DFT results

## Pb3CdSn2S6 (space group Cmmm), +1.5% (100) biaxial strain, out-of-plane dimension fixed
PBEsol results
energy relative to the unstrained cell: 4.890 meV/atom
mean in-plane stress, positive in tension: 2.174 GPa

## alpha-PbO2-type tin dioxide, (010) biaxial strain, ε = -2%
LDA results
energy relative to the unstrained cell: 8.984 meV/atom
mean in-plane stress, positive in tension: -6.102 GPa

## Ga3AlO6 (space group Cm), +2% uniaxial strain along [001]
SevenNet-0+D3(BJ) (machine-learned potential) results
energy relative to the unstrained cell: 2.630 meV/atom
uniaxial stress, positive in tension: 4.082 GPa

## 2H-CuScO2 (space group P63/mmc), -3% biaxial strain in the (0001) plane, other dimensions held
PBE results
energy relative to the unstrained cell: 22.13 meV/atom
mean in-plane stress, positive in tension: -9.185 GPa

## ordered CuIn0.5Ga0.5O2 (space group P2/m), -1% uniaxial deformation along [100]
PET-MAD-S 1.6 (machine-learned potential) results
energy relative to the unstrained cell: 0.656 meV/atom
uniaxial stress, positive in tension: -1.723 GPa

## spinel lithium zinc niobate, (100) biaxial strain, ε = +1%
PBEsol results
energy relative to the unstrained cell: 1.210 meV/atom
mean in-plane stress, positive in tension: 2.108 GPa

## ordered ZrS1.25Se0.75, sheet, +0.8% equibiaxial in-plane strain
GFN1-xTB (tight binding) results
energy relative to the unstrained cell: 1.075 meV/atom
mean in-plane stress, positive in tension: 0.502 N/m

## B20 cobalt monosilicide, -3% uniaxial deformation along [110]
PET-MAD-S 1.6 (machine-learned potential) results
energy relative to the unstrained cell: 9.682 meV/atom
uniaxial stress, positive in tension: -10.02 GPa

## barium manganate(V) (Ba3Mn2O8) (space group R-3m), +1% uniaxial deformation along [0001]
SevenNet-l3i5 (machine-learned potential) results
energy relative to the unstrained cell: 0.428 meV/atom
uniaxial stress, positive in tension: 0.867 GPa

## Sb2STe2, sheet, -2.4% biaxial strain in its plane
PET-OMAD-S (machine-learned potential) results
energy relative to the unstrained cell: 5.466 meV/atom
mean in-plane stress, positive in tension: -1.324 N/m

## anhydrite (calcium sulfate), (010) biaxial strain, ε = -4.5%
LDA results
energy relative to the unstrained cell: 30.03 meV/atom
mean in-plane stress, positive in tension: -9.659 GPa

## TiTa3NbC5 (space group R3m), -2% uniaxial deformation along [0001]
PET-OMat-S (machine-learned potential) results
energy relative to the unstrained cell: 5.286 meV/atom
uniaxial stress, positive in tension: -7.629 GPa

## VSnSe4, sheet, -1.6% equibiaxial in-plane strain
SevenNet-0 (machine-learned potential) results
energy relative to the unstrained cell: 2.924 meV/atom
mean in-plane stress, positive in tension: -0.766 N/m

## ordered HfSn0.5Si0.5O4 (space group I-4m2), (100) biaxial strain, ε = +4.5%
r2SCAN results
energy relative to the unstrained cell: 50.55 meV/atom
mean in-plane stress, positive in tension: 14.22 GPa

## TaW3Se8 (space group Pmm2), (010) biaxial strain, ε = -1.5%
PBE+D3(BJ) results
energy relative to the unstrained cell: 6.791 meV/atom
mean in-plane stress, positive in tension: -3.609 GPa

## W2MoSi6 (space group C222), (100) biaxial strain, ε = +1.6%
r2SCAN results
energy relative to the unstrained cell: 10.83 meV/atom
mean in-plane stress, positive in tension: 7.987 GPa